DFT results

Q: What does LDA (VWN) give for Ru3Cu2NiAl6 in Cmmm?
A: The electronic density of states near the Fermi level (within about 0.4 eV) is 0.301 states/eV per atom.

Task: estimate the WC result for CoNi3Si8 in #65 (ε_biax = +1% in the (001) plane).
Answer: electronic density of states near the Fermi level (within about 0.4 eV) 0.211 states/eV per atom, energy difference ΔE with respect to the unstrained lattice 2.501 meV atom⁻¹ and average of the two in-plane principal stresses (tension taken as positive) 2.990 GPa

Task: estimate the TPSS result for WMoN2 in Cc (+1.5% biaxial strain in the (010) plane, other dimensions held).
Answer: electronic density of states near the Fermi level (within about 0.4 eV) 0.354 states/eV per atom

Task: estimate the DFT-PBE result for Nb4Pd3P8 in #115 (under an applied pressure of 9 GPa).
Answer: electronic density of states near the Fermi level (within about 0.4 eV) 0.403 states/eV per atom

Q: What does PBE+D3(BJ) give for W3ReS4Se4 in #156 (ε_biax = +2% in the (0001) plane)?
A: The electronic density of states near the Fermi level (within about 0.4 eV) is 0.256 states/eV per atom, the energy difference ΔE with respect to the unstrained lattice is 8.675 meV atom⁻¹ and the average of the two in-plane principal stresses (tension taken as positive) is 3.692 GPa.

Task: estimate the GFN1-xTB (tight binding) result for TaWMo2Se8 in #187 (ε_biax = -1.5% in the (11-20) plane).
Answer: electronic density of states near the Fermi level (within about 0.4 eV) 0.283 states/eV per atom

Q: What does DFT-PBE give for SnSi4C in #8 (ε_biax = -2.25% in the (010) plane)?
A: The electronic density of states near the Fermi level (within about 0.4 eV) is 0.110 states/eV per atom, the energy difference ΔE with respect to the unstrained lattice is 12.38 meV atom⁻¹ and the average of the two in-plane principal stresses (tension taken as positive) is -4.529 GPa.

Task: estimate the DFT (r2SCAN) result for Pb3ZrNb2O9 in #123 (ε_biax = -1% in the (001) plane).
Answer: electronic density of states near the Fermi level (within about 0.4 eV) 0.285 states/eV per atom, energy difference ΔE with respect to the unstrained lattice 3.578 meV atom⁻¹ and average of the two in-plane principal stresses (tension taken as positive) -4.014 GPa